Computed values

Compound, Symmetry, Case, Theory, Remark, Result
monoclinic TaGaO4 (001) surface, "C2/m, #12", 19.1 Å slab, HSE, -, average distance from each atom to its closest neighbor 1.882 Å; slab thickness between the outermost nuclei 17.54 Å; smallest interatomic separation 1.787 Å
orthorhombic Ni2Si, "Pmmn, #59", "neutral Si on the Ni site (Si_Ni) (13-fold site), 36-site supercell", SOGGA11, -, DOS within ~0.4 eV of E_F 0.400 states/eV per atom
trigonal ZrLiCsF6, "P312, #149", -, r²SCAN, -, volume per atom 18.5 A^3/atom
tetragonal InZn2LaMg, "I-4m2, #119", "Pb incorporated on the In sublattice (Pb_In), 1 of 5 replaced", r²SCAN, -, energy of substitution 0.09 eV
cubic BiAg4Sb, "F-43m, #216", "Ge incorporated on the Bi sublattice (Ge_Bi), 1 of 4 replaced", optB88-vdW, -, DOS within ~0.4 eV of E_F 0.402 states/eV per atom
tetragonal Nb3Ti, "P4/mmm, #123", -, HISS, -, DOS within ~0.4 eV of E_F 1.213 states/eV per atom
ZrO2, P42/nmc, "Au substituting for Zr, 1 in 16", HSE, -, energy of substitution 13.13 eV
SbBO3, -, "Ti substituting for Sb in a sheet, 1 in 6", r2SCAN+D3(BJ), doubtful, electron affinity χ 2.64 eV
tetragonal SnLaSe, "P4/nmm, #129", -, mBEEF, -, DOS within ~0.4 eV of E_F 0.429 states/eV per atom
orthorhombic ZnCuPd3, "Cmcm, #63", -, rVV10, doubtful, DOS within ~0.2 eV of E_F 0.440 states/eV per atom
tetragonal ordered Zr2Ge0.5Si0.5 (101) surface, "P4/mcc, #124", 4.1 Å slab, HISS, doubtful: it includes the strain energy of another functional's geometry, surface energy 2.16 J m-2
monoclinic AsNO, "Cc, #9", -, vdW-DF2, -, conduction-band effective mass 0.53 mₑ
monoclinic ZnBeI4, "C2, #5", "Se incorporated on the I sublattice (Se_I), 1 of 24 replaced", r2SCAN+D3(BJ), -, energy of substitution 1.58 eV
rhombohedral V2NbTaO6, "R3, #146", "Mo incorporated on the vanadium sublattice (Mo_V) (site 1 of 2), 1 of 8 replaced", r²SCAN, -, energy of substitution 2.18 eV
Ag4Al, I4/m, "(110) surface, 13.5 Å film", r²SCAN, -, average distance from each atom to its closest neighbor 2.771 Å; slab thickness between the outermost nuclei 12.29 Å; smallest interatomic separation 2.693 Å
triclinic InSeO3F (010) surface, "P-1, #2", 12.4 Å slab, r²SCAN, doubtful: it includes the strain energy of another functional's geometry, surface energy 0.50 J m-2
trigonal Ga2NbZr3C2 (11-20) surface, "P3m1, #156", 8.1 Å slab, HSE, -, calculated E_gap 0.00 eV
InS, -, "Sn substituting for In in a sheet, 1 in 18", HSE12s, -, calculated largest gap near E_F 1.844 eV; max. atomic spin moment m_s 0.123 μB
orthorhombic ZnBaCl4 (001) surface, "Pbcn, #60", 3.4 Å slab, GGA-PBEsol, -, surface energy 0.21 J m-2
Ge3Si6C, R3m, -, r²SCAN, -, E_form 0.22 eV/atom
trigonal V2NbTa3C6, "P3m1, #156", "neutral C-site vacancy (v_C) (site 4 of 6), 48 atoms per supercell, pure elements as reference", r2SCAN+D3(BJ), doubtful, defect formation enthalpy ΔH_f 0.45 eV
monoclinic HgAg7Pd6, "C2, #5", -, r²SCAN, -, average bond length from Ag to its 12 closest atoms 2.855 Å; average bond length from Hg to its 12 closest atoms 2.873 Å
tetragonal Al4Cu2Fe (101) surface, "I4/mmm, #139", 3.8 Å slab, r2SCAN+rVV10, -, surface energy 1.84 J m-2
HfSn3O8, Cm, "neutral O vacancy (site 6 of 8), 36-atom cell", HSE, -, average outward relaxation of the first-neighbor shell around the defect -0.007 Å; max. displacement of host atoms 0.200 Å